| compound | space group | system | functional | result |
|---|---|---|---|---|
| Pu4As3P | Pm-3m | - | AM05 | mean density of states in a window of roughly ±0.2 eV centred on E<sub>F</sub> 3.814 states/eV per atom; electron spin polarization in an energy window around E<sub>F</sub> 97.08 %; largest single-site spin moment (m<sub>max</sub>) 4.898 μB |
| W<sub>2</sub>TaS<sub>4</sub>Se<sub>2</sub> | #156 | +1.5% biaxial strain parallel to (0001) | HSE06+D3(BJ) | mean density of states in a window of roughly ±0.2 eV centred on E<sub>F</sub> 0.173 states/eV per atom |